formula  space group  theory  remark  energy of mixing from Zr3NbTi4Si8 and Hf3NbTi4Si8 in the Pmm2 structure [meV/atom]
Ti₄NbZr₂HfSi₈  Pmm2  PET-OMat-S (machine-learned potential)  doubtful: the cell and its end members may not have kept one structure  0.449